{"compound": "aqueous oxidation of the Si-Si bond of Si(BH3⁻)(SiH3)(OH)-SiH3 (a cluster model of silicon with boron) by peracetic acid", "system": "3 additional explicit water molecules, 1 M etchant, single-step oxidation", "method": "ωB97M-V/C-PCM//B3LYP-D4", "remark": "this method missed its lab check", "relative Gibbs energy of the TS referenced to separated reactants (2 Si-O bonds formed, Si-Si bond broken, O-O bond broken, 2 H transferred, 25 °C) [kJ mol⁻¹]": 94.6}
{"compound": "NH₃-promoted aqueous-phase hydrolysis of the W-O linkage in the WO₂(OH)-OWO₂OH cluster representing WO₃", "system": "3 more waters included explicitly, 1 mol dm⁻³ etchant, proceeds by hydrolysis", "method": "ωB97M-V/SMD//B3LYP-D4", "remark": "this method missed its lab check; the vibrations don't confirm a saddle; includes the metal's uptake of water; the metal may hold too few waters; forms with a further bridge, which can be much lower, were left out", "G(TS) − ΣG(isolated reactants) for W–O bond cleavage at 25 °C [kJ mol⁻¹]": -37.8}
{"compound": "solution-phase Si-Si bond oxidation of Si(SiH₃)(OH)₂-SiH₃ (Si cluster model, oxidizer: H₂O₂, solvent: water)", "system": "[etchant] = 1 mol/L, no additional explicit waters, single-step oxidation", "method": "ωB97M-V/SMD//B3LYP-D4", "remark": "this method missed its lab check; probably too high, as this functional overestimates saddles with a long O-O bond", "transition-state Gibbs free energy relative to separated reactants, formation of 2 Si-O bonds with Si-Si and O-O cleavage and H transfer at 25 °C [kJ mol⁻¹]": 135.0}
{"compound": "aqueous cleavage of the Ga-O bond of Ga(OH)2(H2O)-OZn(OH)(H2O)2 (a cluster model of an oxide of In, Ga, Zn or Sn, such as IGZO or ITO) by water", "system": "extra explicit H2O: 3, medium: pure water, reaction: hydrolysis", "method": "PBE0-D3(BJ)/SMD//B3LYP-D4", "remark": "this method missed its lab check; includes the metal's uptake of water; the metal may hold too few waters; forms with a further bridge, which can be much lower, were left out", "G(TS) − ΣG(isolated reactants) for Ga–O bond cleavage at 25 °C [kJ mol⁻¹]": 37.7}
{"compound": "Ge-H bond oxidation by H₂O₂ with HCl in aqueous solution, GeH₂(SiH₃)-H cluster model of SiGe", "system": "1 mol dm⁻³ preassociated etchant, 3 further water molecules treated explicitly, oxidation in one elementary step", "method": "ωB97M-V/SMD//B3LYP-D4", "remark": "this method missed its lab check; probably too high, as this functional overestimates saddles with a long O-O bond", "G(TS) − G(separated reactants) at 25 °C for forming Ge-O and H-O while breaking Ge-H and O-O [kJ mol⁻¹]": 129.7}